| Formula | System | Functional | Remark | Result |
|---|---|---|---|---|
| amorphous GeS2 | one H2 molecule, at one cell's lowest site, centred 3.29 Å from the nearest atom of the undisturbed glass, closest contact H to S 3.15 Å | PBE0-D3(BJ) on r²SCAN+rVV10 geometries | not checked against measurements; a learned potential made the glass | incorporation energy relative to the isolated gas species (negative if bound) -0.15 eV |
| fluorite-type nickel disilicide | Mo dopant on a Ni site (MoNi) | PBEsol | not checked against measurements | elastic dipole P, with P_ij = P δ_ij (positive for expansion of the host) 6.8 eV |
| Σ77 (645)[11-2] symmetric tilt grain boundary in CsCl-type IrAl | - | LAK + Landauer transport | the same calculation in r2SCAN missed its lab check on pure metals' clean boundaries; may not be converged | specific resistance 8.23 fΩ m²; 1 − T̄ (T̄ = mean electron transmission probability) 69.9 %; Landauer conductance per unit cross-sectional area 0.08494 ×10¹⁵ S/m² |
| OH-terminated α-cristobalite SiO2(101), 4.9 single SiOH/nm² | reaction O-Hf(MeCp)2(OMe)* + H2S → O-Hf(MeCp)2(SH)* + MeOH (co-reactant's ligand exchange; following O-H* + Hf(MeCp)2Me(OMe) → O-Hf(MeCp)2(OMe)* + CH4; the grafted Hf is bonded to one O of the surface), in-plane supercell area 1.63 nm² | r²SCAN+rVV10 | this method missed its lab check on barriers; a higher saddle may lie on the way | activation energy from the adsorbed state 1.08 eV; E_TS relative to separated reactants 0.62 eV; barrier for the back reaction of the adsorbed products 0.99 eV; overall kinetic barrier for reaction and desorption (largest cumulative climb between any state and a later one) 1.08 eV |
| bare TiN(100) | (2,4-dimethylpentadienyl)(ethylcyclopentadienyl)ruthenium adsorbed on a full inhibitor layer of butanethiol (bound by BuSH → C4H9S* + ½ H2; 5.6 per nm²), 1.78 nm² cell | r²SCAN+rVV10 | the reference layer relaxed to a lower form | nearest molecule-to-inhibitor H-H distance 2.27 angstrom; vertical position of the precursor's Ru atom relative to the topmost non-hydrogen atom of the unperturbed layer, positive above 3.6 angstrom; net Bader charge of the adsorbed molecule 0.01 e |
| oxygen vacancy near the a-SiO2/a-InGaZnO4 interface (model 2) | a-SiO2 side, 1.7 Å from interface 1, site with 2 Si nearest neighbors, Fermi level at the valence band maximum of a-InGaZnO4, O2 molecule reference | HSE06 | one site in one model; a nearby site is lower; a lower state of another sort isn't counted; includes a wider rearrangement of the stack; not converged with the cell's size; not checked against measurements | ΔH_f (q = +1) 3.91 eV |
| reaction Mo(cyclo[C(CHCH3)CHCHCHCHCH])(PhEt)* → Mo(PhEt)* + cyclo[C(CHCH3)CHCHCHCHCH]* on Mo(321) | PhEt: ethylbenzene | harmonic transition-state theory on optB88-vdW//rev-vdW-DF2 | the same calculation in rev-vdW-DF2 missed its lab check on barriers; close to its periodic image, so may depend on the cell's size; only an estimate, as no saddle converged | log₁₀ of the forward rate constant k_f (s⁻¹) at 200 °C -5.3; log₁₀ of the forward rate constant k_f (s⁻¹) at 300 °C -1.9; log₁₀ of the forward rate constant k_f (s⁻¹) at 400 °C 0.4 |
| Lu-substituted wurtzite Ga0.75Sc0.25N (12.5% cation-site substitution) | fully relaxed, one Ga30Sc12Lu6N48 SQS, uniform switching through the layered hexagonal (P6_3/mmc) structure | LDA | the same calculation in r2SCAN+rVV10 missed its lab check; real films switch at far lower fields | ideal coercive field from the steepest point of the switching energy profile, forward 16.0 MV/cm; E_c (intrinsic, max. path slope, backward) 15.8 MV/cm |
| a shorted capacitor of wurtzite Al0.75Sc0.25N (0001) between Ta-ended TaN(111) electrodes | 8 cation planes thick, ordered alloy with zigzag chains of the rarer cation, rock-salt TaN strained to fit the film, abrupt single-domain model, planes counted from the interface that the polarization points away from | r²SCAN+rVV10 | not checked against measurements; an electrode reconstructed | polar cation–anion offset (out of plane, cation plane no. 7) 0.55 angstrom; polar cation–anion offset (out of plane, cation plane no. 8) 0.58 angstrom |
| the gas-phase dissociative ionization e⁻ + GaCl2(NMe2) → GaCl(NMe2) + Cl⁺ + 2 e⁻ | - | B2GP-PLYP-D3(BJ)//ωB97X-D3(BJ) | not checked against measurements | thermodynamic threshold (T = 0 K) 17.22 eV |
| monoclinic ZrO2(-111) ALD starting surface with 4.5 bridging hydroxyls (OH) per nm² | reaction O-H* + O-Zr(C5H5)(NMe2)2* → (O)2Zr(C5H5)(NMe2)* + HNMe2 (later ligand exchange; following O-H* + ZrCp(NMe2)3 → O-Zr(C5H5)(NMe2)2* + HNMe2; the grafted Zr is bonded to two O of the surface), in-plane supercell area 1.33 nm² | RPBE//r²SCAN+rVV10 | not checked against measurements; may be largely strain | ΔE_rxn (separated products) -0.90 eV; reaction energy ΔE before by-product desorption, products adsorbed -0.43 eV; desorption energy of the gaseous product -0.47 eV |
| Ir(111), with a quarter layer of O in fcc hollows (2×2) | O atom (bonded to C and Mo) of intact adsorbed Mo(CO)6, coverage 0.98 per nm² | PBEsol ΔSCF on r²SCAN+rVV10 geometries | its lab check passed, but had no case like this; partly dissociated, with a bond stretched by over 18%; at best metastable, as a reacted form is lower; a bond of the surface opens | oxygen 1s electron binding energy below the Fermi level after calibration against a single experimental peak 532.68 eV |
| a-In–Ga–Zn–O with cation ratio In:Ga:Zn = 2:3:1 | O atom (neighbours Ga at 1.81 Å (which has 4 O), Ga at 1.87 Å (3 O), In at 2.24 Å (5 O); 2.45 Å from the defect) at an O vacancy holding one H (charge +1; as H on metal; the missing O was bonded to 2 In and 1 Ga; nearest metals Ga at 1.7 Å, In at 2.1 Å, In at 3.3 Å, In at 3.5 Å and Ga at 3.6 Å) | LAK ΔSCF on r²SCAN geometries | not checked against measurements; a learned potential made the glass; without the cell's charged background, about 0.2 eV higher per unit of positive charge | core-electron binding energy shift ΔCEBE of O 1s from the O mean in the defect-free film 0.39 eV |
| zircon-type hafnium orthosilicate | O vacancy (VO), μ_tot(q = -1) = 1 μB, μ_tot(q = -2) = 0 μB | HSE06 | one charge is never the lowest (negative U); the spin is unsure | (−1/−2) defect level above the top of the valence band 6.30 eV; (−1/−2) defect level below the bottom of the conduction band 0.95 eV |
| A-lanthanum(III) oxide | Zr(i) migration, path: the lowest for long-range travel within one plane, charge +4 | HSE06 | not checked against measurements | lowest eigenvalue of the saddle-point elastic dipole tensor relative to the orientation-averaged ground state (positive for lattice expansion) -0.9 eV; middle principal value of the elastic dipole difference between the transition state and the orientational average of the ground state, positive for expansion 7.0 eV; maximum eigenvalue of the elastic dipole difference P_saddle − ⟨P_gs⟩, with ⟨ ⟩ the average over orientations (positive = expansive) 9.2 eV |
| aqueous cleavage of the Si-H bond of Si(SiH3)(PH2)(OH)-H (a cluster model of silicon with phosphorus) by OH⁻ | with 3 extra explicit water molecules and 1 M etchant, via an associative route | LC-ωPBE-D3(BJ)/SMD//B3LYP-D4 | this method missed its lab check | G_rel of the product complex (25 °C, reference: infinitely separated reactants) -82.2 kJ mol⁻¹ |
| otherwise H-covered Ge(110) | reaction Si2H6(g) → Si2H5* + H* (dissociative adsorption) at two bonded surface atoms (bare Ge and bare Ge), 1.36 nm² cell | transition-state theory on HSE06-D3(BJ)//r²SCAN+rVV10 | r2SCAN+rVV10 missed its lab check on barriers | common logarithm of the barrier-crossing frequency per free site, in s⁻¹, from the gas at 1 Torr and 300 °C 0.2; common logarithm of the barrier-crossing frequency per free site, in s⁻¹, from the gas at 1 Torr and 400 °C 0.5; common logarithm of the barrier-crossing frequency per free site, in s⁻¹, from the gas at 1 Torr and 500 °C 0.7; log k (base 10, s⁻¹) referenced to the adsorbed state, T = 300 °C 5.8; log k (base 10, s⁻¹) referenced to the adsorbed state, T = 400 °C 6.7; log k (base 10, s⁻¹) referenced to the adsorbed state, T = 500 °C 7.4 |
| the reaction TaCp(CO)4(g) + 4 SiH3Cl(g) → TaSi2(s) + 2 SiH2Cl2(g) + 5/2 C2H4(g) + 4 CO(g) + 3/2 H2(g) | - | ωB97M-V with measured sublimation enthalpies and rev-vdW-DF2's formation energy of the solid | this method missed its lab check | ΔH_298K for the reaction 0.10 eV |
| amorphous indium gallium oxide with an atomic In:Ga ratio of 3:1 | O atom (bonded to 3 In at 2.01 to 2.16 Å), defect-free, melt-quenched sample 2 | r2SCAN | such values missed their lab check; a learned potential made the glass | ¹⁷O quadrupole coupling C_Q (eQV_zz/h) 3.78 MHz; quadrupolar asymmetry parameter η_Q 0.45 |
| gaseous GaMe(tBu) | name: (tert-butyl)(methyl)gallium | ωB97M-V//ωB97X-D3(BJ) | - | Ga 4p weight in the excess-electron MO of the relaxed anion 41 %; Ga 4s weight in the excess-electron MO of the relaxed anion 25 %; C 2p weight in the excess-electron MO of the relaxed anion 18 %; H 1s weight in the excess-electron MO of the relaxed anion 7 %; portion of the geometry-optimised anion's extra-electron orbital falling outside the shells occupied in the free atoms 6 %; r_rms of the extra electron's orbital in the relaxed anion 2.2 angstrom |
| wurtzite AlN with Fe on 4.17% of the cation sites | stress-free, one quasi-random Al46Fe2N48 cell | r²SCAN+rVV10 | - | mean Al charge state from Bader partitioning, positive for electron loss 2.50 e; mean Fe charge state from Bader partitioning, positive for electron loss 1.53 e; mean N charge state from Bader partitioning, positive for electron loss -2.46 e |
| OH-terminated amorphous HfO2 (6.7 OH nm⁻²) | reaction [C2H3O2]* + HfCl4 → Cl* + [C2H3O2]HfCl3* at a full inhibitor layer of acetic acid (bound by AcOH + OH* → C2H3O2* + H2O; 6.7 per nm²), less one molecule per cell,, 1.19 nm² supercell, gas pressure 10 Pa | transition-state theory on r²SCAN+rVV10 | not checked against measurements; an unconfirmed saddle; in the adsorbed product the ligand only bridges to the surface; one patch of a glass that a learned potential made; with estimated vibrations | log10(k_−1/s⁻¹) for the reverse step at 250 °C 0.8 |
| polar orthorhombic (Pca21) ZrO2 with Ba on 3.12% of the cation sites and compensating vacancies on 1.56% of the O sites | (111) film at -2% biaxial strain, one quasi-random Zr31BaO63 cell, uniform polarization reversal with oxygen crossing the cation planes, through Pbcm | r2SCAN | not checked against measurements | ferroelectric switching barrier 120.0 meV per formula unit; energy difference between the reversed and initial states at fixed dopant positions -5.0 meV per formula unit; spontaneous polarization P_s (half the switched charge along c) 62.4 μC/cm2 |
| wurtzite Zn0.67Mg0.33O with Ge on 2.08% of the cation sites and compensating vacancies on 2.08% of the cation sites | stress-free, one quasi-random Zn30Mg16GeO48 cell, uniform polarization reversal through the layered hexagonal structure | LDA | the same calculation in r2SCAN+rVV10 missed its lab check; real films switch at far lower fields | ideal coercive field from the steepest point of the switching energy profile, forward 11.1 MV/cm; E_c (intrinsic, max. path slope, backward) 7.7 MV/cm |